Computed values

gas-phase reaction InH3(AsH3) → InH3 + AsH3 by a collision-limit estimate on ωB97M-V//PBE0-D3(BJ) (remark: not checked against measurements) => upper-bound log10 k(p→∞) at 200 °C, with k in s⁻¹ 12.4, upper-bound log10 k(p→∞) at 300 °C, with k in s⁻¹ 12.9
gas-phase reaction SiMe3F → SiMe3 + F by a collision-limit estimate on r²SCAN-D4//PBE0-D3(BJ) (remark: not checked against measurements) => upper-bound log10 k(p→∞) at 200 °C, with k in s⁻¹ -54.4, upper-bound log10 k(p→∞) at 300 °C, with k in s⁻¹ -41.9, upper-bound log10 k(p→∞) at 400 °C, with k in s⁻¹ -33.1
gas-phase reaction CuCl(PF3) → CuCl + PF3 by a collision-limit estimate on r²SCAN-D4//PBE0-D3(BJ) (remark: not checked against measurements) => upper-bound log10 k(p→∞) at 200 °C, with k in s⁻¹ -3.3, upper-bound log10 k(p→∞) at 300 °C, with k in s⁻¹ 0.4, upper-bound log10 k(p→∞) at 400 °C, with k in s⁻¹ 2.9
gas-phase reaction SiEt(OMe)3 → Si(OMe)3 + Et by a collision-limit estimate on PBE0-D3(BJ) (remark: not checked against measurements) => upper-bound log10 k(p→∞) at 200 °C, with k in s⁻¹ -21.0, upper-bound log10 k(p→∞) at 300 °C, with k in s⁻¹ -13.8, upper-bound log10 k(p→∞) at 400 °C, with k in s⁻¹ -8.8